DFT results

Calculations on randomly distributed substitutional Nb on Al sites in NiAl intermetallic (space group Pm-3m) (defect concentration 6% on the Al sublattice, 2.8 per 100 sites overall, FM starting configuration) with PBEsol yield a density of states at the Fermi level of 0.42 states/(eV atom). With RPBE on rescaled r²SCAN geometries, we obtain for a freestanding 1.69 nm (111) film of HfN (hafnium nitride) (space group Fm-3m) (13 atomic planes, top and bottom surfaces terminated by hafnium) (remark: functionals differ widely on its moments; another spin state competes) a density of states at the Fermi level of 0.382 states/(eV atom).